| formula | case | theory | O–O separation in the transition state of the bond undergoing scission [angstrom] | absolute value of the transition-state imaginary frequency, frozen slab [cm-1] | net atomic Bader charges summed over the adsorbate in the transition state [e] | ΔZPE‡ (forward) [eV] |
|---|---|---|---|---|---|---|
| dissociation of adsorbed O₃ into adsorbed O₂ and O on CO-precovered Rh(111) (9.9 CO per nm²) | slab cell with a surface area of 1.01 nm² | rev-vdW-DF2 | 1.51 | 237 | -0.69 | -0.02 |